DFT results

Compound	Space group	System	Theory	Remark	Result
m-hafnium oxide	-	Ca_Hf–Cu_i complex, charge -1, atom: Cu with 4 O at 1.88 to 2.37 Å, 3 Hf at 2.63 to 2.84 Å and 1 Ca at 2.68 Å, part of the defect	r²SCAN ΔSCF	such values missed their lab check, which had only other elements	core-level Cu 2p binding-energy shift (relative to Cu on Hf's site at charge -3) 2.69 eV; initial-state part of the Cu 2p shift (relative to Cu on Hf's site at charge -3) 3.00 eV; final-state (screening) part of the Cu 2p shift (relative to Cu on Hf's site at charge -3) -0.31 eV
amorphous multicomponent oxide with In, Ga and Zn cations in a mole ratio of 1:3:2	-	O atom (neighbours Zn at 1.89 Å (which has 4 O), Ga at 1.90 Å (5 O), Ga at 1.99 Å (3 O); 3.13 Å from the defect) at an O vacancy holding one H (charge -1; as H on metal; the missing O was bonded to 2 Ga and 1 Zn; nearest metals Ga at 1.5 Å, Ga at 1.6 Å, Zn at 2.0 Å, Ga at 3.5 Å and Zn at 3.5 Å)	LAK ΔSCF on r²SCAN geometries	not checked against measurements; a learned potential made the glass; metals trap two of the electrons, and in HSE06 such forms are almost never as stable as charge +1; without the cell's charged background, about 0.2 eV higher per unit of positive charge	core-level O 1s binding-energy shift (relative to its element's mean in the defect-free film) -0.78 eV
polar o-ZrO2 co-doped with cation-site V (3.12%) and anion-site N (1.56%)	-	zero stress, single Zr31VO63N SQS, single domain, axis 1 ∥ long axis, axis 3 ∥ P (fluorite reference)	r²SCAN	not checked against measurements	elastic constant C44 83 GPa; elastic constant C55 74 GPa; elastic constant C66 113 GPa
gaseous MnCp(CO)(SMe2)	-	name: carbonyl(cyclopentadienyl)(dimethyl sulfide)manganese	ωB97X-D3(BJ)	-	Hirshfeld spin population on the carbonyl ligand -0.13; Hirshfeld spin population on the dimethyl sulfide ligand 0.04
Al-terminated θ-CuAl2(001)/TiN(001) coincidence interface with Mg on the Al site	-	interfacial solute density of one atom per 0.72 nm², 1:4 surface cells in coincidence at 0°, TiN side strained by 0.3% and 0.3%	RPBE	the same calculation in r2SCAN missed its lab check; an idealized interface, with no sites tried inside the TiN	Rice-Wang change in the work of separation per solute atom (negative if embrittling) (solute on the TiN fracture surface) 1.73 eV
orthorhombic antimony trisulfide	-	point defect Ti_i	DD-RSH-CAM	a lower state may be missing; less sure for a partly filled d or f shell; the guest may have taken a host atom's site; this method missed its lab check	transition level above valence band (+3/0) 1.21 eV; transition level below conduction band (+3/0) 0.60 eV
reconstructed amorphous SiO2 with free OH, plus 2.8 HCl per nm²	-	recoil ejection of HCl from the surface, 0 K, 1.45 nm² cell, one trajectory, 0.7143 eV kick of HCl as one unit along the outward surface normal, not covalently bound, Cl 1.35 Å beneath the topmost atom	r²SCAN molecular dynamics	a learned potential made the glass	magnetic moment within the HCl's atomic spheres (at 26.8 fs) 0.00 μB; magnetic moment within the HCl's atomic spheres (at 53.8 fs) 0.00 μB; magnetic moment within the HCl's atomic spheres (at 83.8 fs) 0.00 μB; magnetic moment within the HCl's atomic spheres (at 115.3 fs) 0.00 μB; magnetic moment within the HCl's atomic spheres (at 149.8 fs) 0.00 μB; magnetic moment within the HCl's atomic spheres (at 187.3 fs) 0.00 μB
CH3CH2I* → CH2CH2I* + H* on Ru(0001) precovered with 9.8 CO/nm²	-	simulation cell of 1.02 nm² in the surface plane	RPBE//rev-vdW-DF2	any barrier to entering the layer is left out; only an estimate, as no saddle converged; further bonds break past the saddle	energy of the transition state relative to the gas-phase reactant 2.07 eV
Pd(111) slab, initially bare, with F surface coverage of 30.5 atoms per square nanometre	-	lateral cell area of 0.79 nm²	r²SCAN+rVV10	a rebuilt layer, which a real surface needn't reach; its electronic state is in doubt; r2SCAN+rVV10's magnetism here may be an artefact	mean Bader charge before the modification (lifted surface Pd bonded to 4 F of the added atoms) -0.04 e; mean Bader charge after the modification (lifted surface Pd bonded to 4 F of the added atoms) 1.12 e; mean length of the intact back bonds to Pd before the modification (lifted surface Pd bonded to 4 F of the added atoms) 2.751 Å; mean length of the intact back bonds to Pd after the modification (lifted surface Pd bonded to 4 F of the added atoms) 2.934 Å
zinc-blende gallium arsenide	F-43m, #216	point defect Sb_Ga, overall spin moment 1 μB when the defect charge is +1, 0 μB when it is 0	HSE06	such energies were too low in their lab check	vertical emission energy if radiative (electron capture at charge +1) 0.10 eV; vertical photoionization energy (electron release from charge 0) 0.42 eV; vertical emission energy if radiative (hole capture at charge 0) 0.93 eV; vertical photoionization energy (hole release from charge +1) 1.25 eV
elementary step Si2H6* → SiH3SiH2* + H* on the Ir(111) surface precovered by 2.5 Me-amd nm⁻²	-	1.61 nm² cell, Me-amd: N,N'-dimethylacetamidinate	optB88-vdW//rev-vdW-DF2	not checked against measurements; it may split as it lands; a bond is so stretched that an adsorbate may be little more than its pieces	reaction energy (each species adsorbed separately) -1.90 eV
Ni(CH3CH(CH2)NC(CH3)NCH(CH3)CH3) adsorbed on Ni/Si-terminated NiSi(010) (axes b < a < c)	-	-	rev-vdW-DF2	-	shortest bond from adsorbate Ni to surface Si 2.22 Å; shortest bond from adsorbate Ni to surface Ni 2.41 Å; shortest bond from adsorbate C to surface Si 1.93 Å; shortest bond from adsorbate N to surface Si 1.84 Å; shortest bond from adsorbate N to surface Ni 2.09 Å; longest C-C bond length within the adsorbate 1.54 Å
amorphous multicomponent oxide with In, Ga and Zn cations in a mole ratio of 1:2:1	-	In atom (bonded to 6 O at 2.11 to 2.27 Å), melt-quench model no. 7, without defects	LAK on r²SCAN geometries	such values missed their lab check, which had only other elements; a learned potential made the glass	quadrupole coupling C_Q of ¹¹⁵In -124 MHz
amorphous Ga2O3	-	17 O atoms (those within 4 Å of the defect) at an O vacancy with one H 2.9 Å away (charge -1; as H on metal; the missing O was bonded to 3 Ga; the metals nearest to the vacant site are Ga at 1.3 Å, Ga at 1.6 Å, Ga at 2.6 Å, Ga at 3.5 Å and Ga at 3.5 Å)	r²SCAN	not checked against measurements; a learned potential made the glass; metals trap two of the electrons; without the cell's charged background, about 0.2 eV higher per unit of positive charge	mean initial-state O 1s binding-energy shift (relative to the same atoms without the defect) -0.26 eV
4H-silicon carbide	-	Sc_Si–Si_C complex, 4H, q = +4, Cs symmetry	RPBE at r²SCAN's lattice	further local modes may be missing	mean distance from Si to 3 C neighbours (for the defect's Si) 1.858 Å
gallium zinc oxide (amorphous, 2 Ga per 1 Zn)	-	Zn atom (bonded to 5 O; to 6 O without the defect; 3.00 Å from the defect) at interstitial H (charge -1; as H on metal; nearest metals Ga at 1.7 Å, Zn at 1.8 Å, Ga at 2.2 Å, Zn at 3.0 Å and Ga at 3.1 Å)	HSE06 on r²SCAN geometries	such values missed their lab check; a learned potential made the glass; usually not the lowest form at this charge	quadrupole coupling C_Q of ⁶⁷Zn 19.8 MHz